Calculated properties

With r²SCAN, we obtain for V3Se4 in P-1 a total magnetic moment per atom of 0.00 μ_B/atom.

With DFT-LDA, we obtain for ZrFeMnGe2 in I-4m2 a total magnetic moment per atom of 0.68 μ_B/atom.